ordered Hf$_{0.5}$Zr$_{0.5}$O$_{2}$ in Pc, No. 7, $\mathrm{Mn_{Hf}}$, net spin 3 μB at charge 0 and 4 μB at charge -1 by r2SCAN meta-GGA (remark: such values missed their lab check) => emission width at 0 K (electron capture at charge 0) 0.61 eV
Cu (111), bare, (cyclopentadienyl)tris(dimethylamido)hafnium adsorbed on a full inhibitor layer of 1,2,4-triazole (bound by triazole → C2H2N3* + ½ H2; 5.4 per nm²), less one molecule per cell,, 1.48 nm² cell by transition-state theory on rev-vdW-DF2//r²SCAN+rVV10 (remark: not checked against measurements; the inhibitors move aside, over an unknown barrier; with estimated vibrations) => Arrhenius activation energy of molecular desorption (250 °C) 1.18 eV, log10 of the rate constant of molecular desorption in s⁻¹ (150 °C) 5.4, log10 of the rate constant of molecular desorption in s⁻¹ (250 °C) 8.1, log10 of the rate constant of molecular desorption in s⁻¹ (350 °C) 9.9
P21/c Hf$_{0.5}$Zr$_{0.5}$O$_{2}$ with 6.25% of the cations replaced by Gd, charge-balanced by O vacancies at 1.56% site concentration, clamped to the polar phase's (001) plane at 0% biaxial strain, in its own lowest orientation, one quasi-random Hf15Zr15Gd2O63 cell by r2SCAN meta-GGA (remark: not checked against measurements) => energy relative to the polar Pca21 film -31.8 meV per formula unit
InGaZnO4 in P2/m, P on O's site, with its cations ordered, on the O site with 3 In + 1 Zn neighbours at a mean 2.12 Å, net spin 1 μB at charge +4 and 0 μB at charge +3 by HISS (remark: it has rearranged away from the named sites; one charge is never the lowest (negative U); an unsure charge correction; one vibration describes it poorly; such values missed their lab check) => Huang Rhys factor (charge +4, from the geometry of charge +3) 63, effective phonon energy (charge +4, along the +4/+3 configuration coordinate) 20 meV, Huang Rhys factor (charge +3, from the geometry of charge +4) 49, effective phonon energy (charge +3, along the +4/+3 configuration coordinate) 20 meV, emission width at 0 K (hole capture at charge +3) 0.42 eV
the reaction cyclo[CH2CH2CH2CH2CHCH]* → cyclo[CH2CH2CH2CHCHCH]* + H* on Al-terminated Al3Ti(110) by harmonic transition-state theory on RPBE//rev-vdW-DF2 (remark: a lower minimum than the products' lies just after the saddle) => log10 of the backward rate constant in s⁻¹ (300 °C, per site at unit coverages) 5.2
anatase-phase TiO$_{2}$ with 1 Ti replaced by Al and 1 O replaced by F in a cell of 8 formula units, lowest arrangement found, stress-free, space group Cm, the ideal anatase cell's axes a ≤ b, single domain at 0 K and fixed strain by DFT-LDA (remark: the same calculation in r2SCAN+rVV10 missed its lab check) => mean static permittivity 36.1, static permittivity along a 43.3, static permittivity along b 42.6, static permittivity along c 22.4
Mo(CO)6 on an a-HfO2 surface with an OH density of 6.7 nm⁻², molecular adsorption, coverage 0.84 nm⁻² by RPA+rSE@PBEsol//r²SCAN+rVV10 (remark: not checked against measurements; one small patch, and a learned potential made the glass) => adsorption energy (negative if bound) -0.73 eV
SrPtIn2 in Cmcm, r2SCAN structure, axes a < c < b by r²SCAN + Boltzmann transport with a constant mean free path (remark: this method missed its lab check) => apparent carrier density from the size of the mean Hall coefficient at 295 K 3.17 ×10²² cm⁻³, Hall mobility at 295 K per nm of mean free path 1.05 cm²/(V s)
polar orthorhombic (Pca21) ZrO2 with Sc on 6.25% of the cation sites and compensating vacancies on 1.56% of the O sites, (001) film at +1% biaxial strain, one quasi-random Zr30Sc2O63 cell, uniform polarization reversal with oxygen crossing the cation planes, through Pbcm by r²SCAN+rVV10 => mean travel of the anions relative to the cations 0.721 Å, effective charge of an anion over its travel -2.04 e
θ-Al$_{2}$O$_{3}$, $\mathrm{V_{Al}}$, charge -1, spin 1, on the Al site with 4 O at a mean 1.77 Å, about C2h symmetry, nucleus: Al with 4 O at 1.75 to 1.80 Å, 4.33 Å from the atom with the most spin, mean of 4 alike by HSE06 hybrid DFT (remark: the isotropic part lacks core polarization) => isotropic ²⁷Al hyperfine coupling a 0.32 MHz, axial ²⁷Al hyperfine coupling b (A∥ = a + 2b) 0.15 MHz
wurtzite ZnO in P6$_{3}$mc, No. 186, $\mathrm{Cu_{Zn}}$, charge +1, spin 1, about C1 symmetry, nucleus: Zn with 4 O at 1.95 to 2.04 Å, 3.21 Å from the atom with the most spin, mean of 3 alike by r²SCAN on HSE06 geometries (remark: the isotropic part lacks core polarization) => isotropic ⁶⁷Zn hyperfine coupling a -3.72 MHz, axial ⁶⁷Zn hyperfine coupling b (A∥ = a + 2b) -0.47 MHz
rutile SnO$_{2}$ in P4$_{2}$/mnm, No. 136, $\mathrm{Al_{Sn}}$-$\mathrm{F_{O}}$ associate, in its lowest form at each charge by HSEsol (remark: not checked against measurements) => relaxation volume (charge 0) -6.8 Å³, slope of the formation energy with tensile biaxial strain in the (001) plane (charge 0) 76 meV/%, slope of the formation energy with tensile strain under uniaxial stress along [100] (charge 0) 15 meV/%
the gas-phase reaction Hf(MeCp)2(CH3)2 + B(OH)(OSiH3)2 → Hf(OB(OSiH3)2)(MeCp)(CH3)2 + MeCpH, second reactant: a molecular model of boron's hydroxyl; surface modeled: silica; MeCpH: 1-methylcyclopentadiene by ωB97X-D3(BJ) => activation entropy at 298 K and 1 bar (from separated reactants, singlet path) -187.1 J/(mol K), zero-point contribution to the activation enthalpy (from separated reactants, singlet path) -13.9 kJ/mol
ZrO$_{2}$ (polar orthorhombic Pca2₁) doped with Y on 6.25% of the cation sublattice and charge-balanced by vacancies on 1.56% of O sites, stress-free, one quasi-random Zr30Y2O63 cell, uniform polarization reversal with the polar and spacer layers swapping roles by DFT (PBEsol) (remark: not checked against measurements) => switching barrier 32.5 meV per formula unit, energy of the reversed state relative to the start, with the dopants left in place 16.4 meV per formula unit, spontaneous polarization (half the charge switched along c) 48.2 μC/cm²
(101)-oriented α-cristobalite SiO$_{2}$ with a single-silanol surface concentration of 4.9 × 10¹⁴ cm⁻², surface O atom (bonded to H and Si, and to Hf of the adsorbate; level with the adsorbate-free surface's top heavy atom) beside intact adsorbed Hf(OEt)4, coverage 0.61 per nm² by r²SCAN+rVV10 (remark: at best metastable, as a reacted form is lower) => bond length O-H 0.97 Å, bond length O-Si 1.65 Å, bond length O-Hf (to the adsorbate) 2.39 Å
Al(N(CH$_{3}$)$_{2}$)(C$_{2}$H$_{5}$)(ad) → Al(C$_{2}$H$_{5}$)(ad) + N(CH$_{3}$)$_{2}$(ad) on γ-TiAl(110) (Al termination) by optB88-vdW//rev-vdW-DF2 (remark: this method puts whole depositions too far uphill) => reaction energy (each species adsorbed separately) 0.23 eV